Simulation summary

Cl4H2KTl in #97
functional: B3LYP
lowest zone-center optical phonon frequency (negative if imaginary): -33.91 cm-1

Si2TiW2Zr in #107
functional: MACE-MPA-0 (machine-learned potential)
second-order elastic constant C11: 251.1 GPa
second-order elastic constant C12: 256.4 GPa
second-order elastic constant C13: 145.2 GPa
second-order elastic constant C33: 345.6 GPa
second-order elastic constant C44: 93.61 GPa

C3Si2Ti in #25
functional: HLE17
calculated energy gap: 1.6 eV

RbCdP in P-6m2
functional: DFT-PBEsol
compression modulus: 32 GPa

AlAsCaO in #186
functional: DFT-r2SCAN
remark: without LO-TO splitting
highest-frequency Γ mode without LO–TO splitting: 800 cm-1

Co3NPd in #221
functional: DFT-HSE06
calculated energy gap: 0.0 eV

Se2V in #160, at p = 3 GPa
functional: rVV10
total magnetic moment per atom: 0.3 Bohr magnetons per atom

NaAlBiH in P63mc
functional: r2SCAN+D3(BJ)
directionally averaged hole effective mass (harmonic mean): 0.185 m0

InSn in #2
functional: mBEEF
DOS within ~0.2 eV of E_F: 0.473 states/eV per atom
Fermi-surface average of v_F: 13.21 10⁵ m/s

MnOZr3 in #221, -1% uniaxial strain parallel to [110]
functional: DFT-HSE06
total magnetic moment per atom: 0.6 Bohr magnetons per atom

BaMg2S2Se in #71, -3% uniaxial strain parallel to [001]
functional: DFT-r2SCAN
length of lattice vector a: 4.168 Å
unit-cell edge length b: 5.318 Å
lattice constant c: 12.90 Å
density: 3.820 g/cm³
nearest-neighbor distance averaged over all atoms: 2.626 Å
minimum first-shell distance around S: 2.475 Å

Nb5Mo3 in P4/mmm
functional: MACE-MPA-0 (machine-learned potential)
E_form: -0.1 eV atom⁻¹

Cl4HgNa2 in #65
functional: G0W0+BSE
binding energy of the lowest zero-momentum exciton: 1.381 eV
refractive index at 589 nm including excitonic effects: 1.765

KNa2O4Sb in #121
functional: HLE17
calculated energy gap: 3.6 eV

Cs2F6PbZn in #225, lattice parameters set to Rb2PbZnF6 values
functional: DFT-r2SCAN
calculated minimum direct energy gap: 5.477 eV

BaCa3Se4 in #123
functional: AM05
remark: without LO-TO splitting
highest-frequency Γ mode without LO–TO splitting: 227 cm-1